DFT results

* Al1 C3 Ti4 (P63/mmc): r²SCAN modulus of rigidity (G) 149 GPa, E 352 GPa, Poisson's ratio 0.18, mass per unit volume 4.38 g/cc, bulk modulus 182 GPa, universal anisotropic index 0.04
* Pd2 Pt5 Zn1 (I4/mmm): r²SCAN modulus of rigidity (G) 72.3 GPa, E 196 GPa, Poisson's ratio 0.36, mass per unit volume 17.5 g/cc, bulk modulus 231 GPa, universal anisotropic index 0.58
* Cu1 Hf1 Ni1 Si2 (I-4m2): r²SCAN modulus of rigidity (G) 89.3 GPa, E 229 GPa, Poisson's ratio 0.28, mass per unit volume 8.69 g/cc, bulk modulus 177 GPa, universal anisotropic index 0.18
* sodium aluminum molybdate (NaAlMo2O8) (C2/c): r²SCAN modulus of rigidity (G) 23.6 GPa, E 60.3 GPa, Poisson's ratio 0.27, mass per unit volume 3.66 g/cc, bulk modulus 38.3 GPa, universal anisotropic index 2.0 [experiment: density 3.638 g/cm³ (monoclinic, theoretical density from crystal structure)]
* C16H10O2S (P-1): r²SCAN+rVV10 modulus of rigidity (G) 5.6 GPa, E 14.8 GPa, Poisson's ratio 0.32, mass per unit volume 1.49 g/cc, bulk modulus 13.1 GPa, universal anisotropic index 4.0
* Nb1 Ni2 Rh1 (P4/mmm): r²SCAN modulus of rigidity (G) 118 GPa, E 304 GPa, Poisson's ratio 0.29, mass per unit volume 10.1 g/cc, bulk modulus 242 GPa, universal anisotropic index 0.30
* NaCoF3 (Cmcm): r²SCAN+U modulus of rigidity (G) 30.3 GPa, E 79.6 GPa, Poisson's ratio 0.31, mass per unit volume 4.05 g/cc, bulk modulus 70.1 GPa, universal anisotropic index 0.77
* Ca3La2Pt2 (C2/m): r²SCAN modulus of rigidity (G) 12.9 GPa, E 34.2 GPa, Poisson's ratio 0.32, mass per unit volume 6.02 g/cc, bulk modulus 31.0 GPa, universal anisotropic index 0.60
* MnCo3Ga2 (Cmmm): r²SCAN modulus of rigidity (G) 91.0 GPa, E 231 GPa, Poisson's ratio 0.27, mass per unit volume 8.73 g/cc, bulk modulus 169 GPa, universal anisotropic index 1.0
* Co1 Ni1 P2 Ti4 (Pm): r²SCAN modulus of rigidity (G) 92.2 GPa, E 235 GPa, Poisson's ratio 0.28, mass per unit volume 5.57 g/cc, bulk modulus 174 GPa, universal anisotropic index 0.61
* C1 Te1 Y3 (Cmcm): r²SCAN modulus of rigidity (G) 50.5 GPa, E 123 GPa, Poisson's ratio 0.22, mass per unit volume 5.74 g/cc, bulk modulus 71.4 GPa, universal anisotropic index 0.66
* CsFe(HPO4)F2 (C2221): r²SCAN+U modulus of rigidity (G) 26.6 GPa, E 67.7 GPa, Poisson's ratio 0.27, mass per unit volume 3.75 g/cc, bulk modulus 49.1 GPa, universal anisotropic index 0.24
* calcium nitride hydride (Ca2NH) (Fd-3m): r²SCAN modulus of rigidity (G) 43.8 GPa, E 105 GPa, Poisson's ratio 0.20, mass per unit volume 2.48 g/cc, bulk modulus 59.0 GPa, universal anisotropic index 0.17
* Co1 In3 Sc3 Sn2 (P-62m): r²SCAN modulus of rigidity (G) 43.8 GPa, E 110 GPa, Poisson's ratio 0.25, mass per unit volume 6.66 g/cc, bulk modulus 74.6 GPa, universal anisotropic index 0.13
* Ba2 Ga1 O6 Ta1 (Fm-3m): r²SCAN modulus of rigidity (G) 92.8 GPa, E 236 GPa, Poisson's ratio 0.27, mass per unit volume 7.88 g/cc, bulk modulus 172 GPa, universal anisotropic index 0.58
* Ca2RuAl3 (P63/mmc): r²SCAN modulus of rigidity (G) 48.8 GPa, E 120 GPa, Poisson's ratio 0.23, mass per unit volume 3.66 g/cc, bulk modulus 73.4 GPa, universal anisotropic index 0.15
* Al2 Li1 Pt1 (Fm-3m): r²SCAN modulus of rigidity (G) 69.0 GPa, E 177 GPa, Poisson's ratio 0.28, mass per unit volume 7.69 g/cc, bulk modulus 137 GPa, universal anisotropic index 2.2
* Al1 Hf1 Zr2 (P4/mmm): r²SCAN modulus of rigidity (G) 52.2 GPa, E 134 GPa, Poisson's ratio 0.28, mass per unit volume 7.57 g/cc, bulk modulus 104 GPa, universal anisotropic index 1.7
* La5Ge2As (I4/mcm): r²SCAN modulus of rigidity (G) 25.9 GPa, E 65.1 GPa, Poisson's ratio 0.26, mass per unit volume 6.61 g/cc, bulk modulus 44.1 GPa, universal anisotropic index 0.28
* Ag2 Ca2 Sn2 Sr1 (R-3m): r²SCAN modulus of rigidity (G) 26.7 GPa, E 65.5 GPa, Poisson's ratio 0.23, mass per unit volume 5.15 g/cc, bulk modulus 38.1 GPa, universal anisotropic index 0.49
* Mn1 Rh2 Zr3 (P4/mmm): r²SCAN modulus of rigidity (G) 41.6 GPa, E 113 GPa, Poisson's ratio 0.36, mass per unit volume 8.22 g/cc, bulk modulus 131 GPa, universal anisotropic index 0.18
* copper antimony ditelluride (CuSbTe2) (Pnma): r²SCAN+rVV10 modulus of rigidity (G) 22.1 GPa, E 56.1 GPa, Poisson's ratio 0.27, mass per unit volume 6.40 g/cc, bulk modulus 41.1 GPa, universal anisotropic index 0.18
* Au3 Ga3 Sr1 (Pmmn): r²SCAN modulus of rigidity (G) 26.0 GPa, E 70.4 GPa, Poisson's ratio 0.35, mass per unit volume 10.5 g/cc, bulk modulus 79.4 GPa, universal anisotropic index 0.91
* As3 Hf4 P1 (P-3m1): r²SCAN modulus of rigidity (G) 79.2 GPa, E 200 GPa, Poisson's ratio 0.26, mass per unit volume 10.5 g/cc, bulk modulus 139 GPa, universal anisotropic index 0.84